Calculated properties

* BaFe<sub>2</sub>Te<sub>3</sub> (Cmcm): PET-OMat-S (machine-learned potential) lowest optical phonon at the zone centre (negative if imaginary) 22.40 cm⁻¹
* InGaS2 (R3m): r2SCAN+D3(BJ)-ATM lowest optical phonon at the zone centre (negative if imaginary) 59.40 cm⁻¹